First-principles data

At the GGA-PBE level, ZrTi2VSi4 in Pmmm shows a density of states within about 0.4 eV of the Fermi level of 0.633 states/eV per atom.
According to GGA-PBE, SnSiGeC in R3m, #160 has a density of states within about 0.4 eV of the Fermi level of 0.068 states/eV per atom.
According to GGA-PBEsol, Hf substituting for Ti in beta-Ti3Au in Pm-3n (8.33% Hf) has a density of states within about 0.4 eV of the Fermi level of 1.066 states/eV per atom.
According to GGA-PBE, Zn-site Li (Li(Zn)) in Ag2Zn in I4/mmm, #139 (1 in 9) has a density of states within about 0.4 eV of the Fermi level of 0.263 states/eV per atom.
According to rev-vdW-DF2, 4H(b)-tantalum diselenide has a density of states within about 0.4 eV of the Fermi level of 0.555 states/eV per atom.
According to r2SCAN meta-GGA, a neutral Si vacancy defect (v(Si)) (site 2 of 4) in Sn4Si4C5Ge3 in Pm, #6 (32-atom cell) has a density of states within about 0.4 eV of the Fermi level of 0.150 states/eV per atom.
At the r2SCAN meta-GGA level, Hf-site Zr (Zr(Hf)) in HfTiH4 in R-3m, #166 (25% Zr) shows a density of states within about 0.4 eV of the Fermi level of 0.362 states/eV per atom.
At the GGA-PBE level, B-site N (N(B)) in titanium monoboride in Pnma, #62 (1 in 16) shows a density of states within about 0.4 eV of the Fermi level of 0.505 states/eV per atom.
According to DFT-LDA, WHfS2Se2 in Pm, #6 has a density of states within about 0.4 eV of the Fermi level of 0.544 states/eV per atom.
According to GGA-PBE, Mn substituting for Cu in AuCuSn8 in C222 (1 in 4) has a density of states within about 0.4 eV of the Fermi level of 0.453 states/eV per atom, a spin polarisation near the Fermi level of -6.87 %, a net spin moment of the cell of 2.363 μB and a largest spin moment on one atom of 2.581 μB.
According to optB88-vdW, HfTiSe4 in P-3m1 has a density of states within about 0.4 eV of the Fermi level of 0.260 states/eV per atom, a shear modulus (Hill average) of 23.49 GPa, a Young's modulus (Hill average) of 57.82 GPa, an elastic constant C11 of 118.9 GPa, an elastic constant C12 of 26.75 GPa and an elastic constant C13 of 11.75 GPa.
According to GGA-PBE, Sb-site Ge (Ge(Sb)) in SbNbS4 in P-6m2, #187 (25% Ge) has a density of states within about 0.4 eV of the Fermi level of 0.577 states/eV per atom.
At the GGA-PBE level, a neutral Si vacancy (next to 6 Ni and 3 Pd) in PdNiSi in P31m (27-atom cell) shows a density of states within about 0.4 eV of the Fermi level of 0.466 states/eV per atom.
According to RPBE, TaSiC2 in P63mc, #186 has a density of states within about 0.4 eV of the Fermi level of 0.341 states/eV per atom.
According to GGA-PBE, MoTaO4 in P-421m, #113 has a density of states within about 0.4 eV of the Fermi level of 0.405 states/eV per atom.
According to RPBE, Ga3AsSb2 in P3m1, #156 (remark: doubtful) has a density of states within about 0.4 eV of the Fermi level of 0.042 states/eV per atom.